First-principles data

rhombohedral intermetallic Fe6IrGa (space group R-3m, no. 166), neutral Ir vacancy, 32-atom host supercell, chemical potentials taken from the elemental phases
functional: PET-OMat-S (machine-learned potential)
ΔEf: 2.10 eV